Calculated properties

compound; symmetry; theory; remark; magnetic moment [Bohr magnetons per atom]
ScNb3N4; Pm-3m; r2SCAN; -; 0.0
Ca3Ga2N4; C2/c, #15; r2SCAN+rVV10; -; 0.0
bismuth orthoarsenate; I41/amd, #141; r2SCAN; -; 0.0
lutetium dodecaboride; Fm-3m, #225; r2SCAN; -; 0.0
Sc2Mg2Co; I4/mmm, #139; r2SCAN; -; 0.0
Sc5MgIn3; P63/mcm, #193; r2SCAN; -; 0.2
ilmenite-type MnGeO3; R-3; r2SCAN+U; -; 0.0
Sr7PdSn8F48; Fm-3m, #225; r2SCAN0; the magnetic order is undecided; 0.0
TcBe16Sn8Ge7As32; P-4, #81; r2SCAN; the magnetic order is undecided; 0.0
Ca3GeN3; R-3, #148; r2SCAN; -; 0.0
BeAl2SiN4; Pc, #7; r2SCAN+rVV10; -; 0.0
Ba2SeO5; Pnma, #62; HSE06; -; 0.0
Ba7Cu16MnO16; I-42m, #121; r2SCANh; -; 0.1
Y2Rh2Al; Immm, #71; r2SCAN; -; 0.0
Zr3NbC4; C2/m, #12; r2SCAN; -; 0.0
HfMoAl; Amm2, #38; r2SCAN; -; 0.0
NaSrFeF6; P212121, #19; PBEsol; the magnetic order is undecided; 0.3
ordered PbTe0.8Se0.2; R-3m, #166; vdW-DF-cx; -; 0.0
Rb2GeTe3O12; R-3m; r2SCAN; -; 0.0
Li2GeN2; I-42d; r2SCAN; -; 0.0
Ag4Zn7BeIn4Te16; I-4, #82; HSEsol; -; 0.0
Ti3NbC; C2/m, #12; r2SCAN; -; 0.0
BaPd2Ge; Pnma, #62; r2SCAN; -; 0.0
Cu2CdGeTe2Se2; C2, #5; HSE06; -; 0.0
Ba15Cu8MnO24; P1; r2SCAN+U; -; 0.0
YFe6Al6; Immm, #71; r2SCAN; the magnetic order is undecided; 0.9
YBi3O6; Pa-3, #205; r2SCAN; -; 0.0
GdCoSi2; Amm2, #38; r2SCAN; the magnetic order is undecided; 0.0
Zr2TiN2; Immm; r2SCAN; -; 0.0
Ba4Ni2Zn; P-3m1, #164; PBEsol; -; 0.0
TiTc2Sb; Fm-3m; r2SCAN+rVV10; -; 0.0
Zn3Ta2O8; C2/c, #15; r2SCAN; -; 0.0